Calculated properties

VS2 [R-3m] / r2SCAN / magnetic ordering (Curie) temperature: 334 K / molecular-field ordering temperature: 536 K / Θ$_{CW}$: 536 K / spin-wave stiffness constant D: 559 meV Å² / A$_{ex}$: 4.1 pJ/m